Crystal, Case, Method, Remark, Molecular adsorption energy (negative if bound) [eV]
bare W(110), "Hf(NO3)4 adsorbed on a full inhibitor layer of butanethiol (bound by BuSH → C4H9S* + ½ H2; 6.1 per nm²), 1.48 nm² cell", optB88-vdW//r2SCAN+rVV10, "not checked against measurements; the adsorbed precursor is ionized, so this holds only at about one per cell", -1.05
bare Ru(0001), "bis(acetylacetonato)dicarbonylruthenium adsorbed on a full inhibitor layer of bis(dimethylamino)dimethylsilane (bound by SiMe2(NMe2)2 → SiC6H17N2* + ½ H2; 1.9 per nm²), less one molecule per cell,, 1.57 nm² cell", rev-vdW-DF2//r2SCAN+rVV10, not checked against measurements, -2.04
"TiN(111), with a full layer of O in the places of the next N, and H on one O in three, carrying the product of O-H* + Ru(EtCp)(NC4H4) → O-Ru(EtCp)* + pyrrole", "H2 adsorbed, A = 0.93 nm² per cell", rev-vdW-DF2//r2SCAN+rVV10, not checked against measurements; the precursor's own reaction is doubtful, -0.11
dried amorphous SiO2 surface exposing strained Si sites (free OH density 1.4 nm⁻²), "bis(ethylcyclopentadienyl)ruthenium adsorbed on a full inhibitor layer of butanethiol (bound by BuSH → C4H9S* + H*; 0.7 per nm²), A = 1.45 nm² per cell", r2SCAN+rVV10, not checked against measurements; one patch of a glass that a learned potential made; the slab has a lower form, -0.98
clean (111) facet of Cu, "bis(cyclopentadienyl)nickel adsorbed, A = 0.88 nm² per cell", rev-vdW-DF2//r2SCAN+rVV10, this method missed its lab check on desorption, -0.81
amorphous HfO2 surface with an OH density of 6.7 nm⁻², "(cyclopentadienyl)tris(dimethylamido)zirconium adsorbed on a full inhibitor layer of butanethiol (bound by BuSH + OH* → C4H9S* + H2O; 3.3 per nm²), less one molecule per cell,, A = 1.19 nm² per cell", r2SCAN+rVV10, not checked against measurements; one patch of a glass that a learned potential made, -1.01